Calculated properties

amorphous InGaZnO4 of low density (5.53 g/cm³), Zn atom (bonded to 4 O; 2.37 Å from the defect) at interstitial H (charge -1; as a hydroxyl; nearest metals Zn at 2.4 Å, Zn at 2.4 Å, Ga at 2.5 Å, In at 2.9 Å and Ga at 2.9 Å) by r²SCAN (remark: such values missed their lab check; a learned potential made the glass; metals trap two of the electrons, and in HSE06 such forms are almost never as stable as charge +1; includes a lasting rearrangement of the glass) -> ⁶⁷Zn NMR quadrupolar coupling parameter C_Q -15.0 MHz, electric field gradient asymmetry parameter 0.58
amorphous indium-zinc oxide (1:3 In:Zn), Zn atom (bonded to 4 O; 3.93 Å from the defect) at interstitial H (charge -1; as H on metal; nearest metals Zn at 1.6 Å, Zn at 1.9 Å, In at 2.9 Å, Zn at 3.0 Å and Zn at 3.0 Å) by HSE06 on r2SCAN geometries (remark: such values missed their lab check; a learned potential made the glass; usually not the lowest form at this charge; the sign means little, as η is near 1) -> ⁶⁷Zn NMR quadrupolar coupling parameter C_Q 22.2 MHz